DFT results

tetragonal (P42/nmc) ZrO2 with Lu on 6.25% of the cation sites and compensating vacancies on 1.56% of the O sites, clamped to the polar phase's (111) plane at +2% biaxial strain, in its own lowest orientation, one quasi-random Zr30Lu2O63 cell
functional: r2SCAN+rVV10
average in-plane stress (positive = tensile, negative = compressive): 4.2 GPa